compound & case & theory & remark & formation energy (charge 0, where H2 stays whole) [eV] \\
\hline
H$_2$ interstitial in melt-quenched amorphous InGaZnO$_4$ (quench rate: 270 K/ps) & mean over sites beside voids, Fermi level at the conduction band minimum, against H2 gas & HSE06 (relaxed in HSE06) & a learned potential made the glass; not checked against measurements & 0.16 \\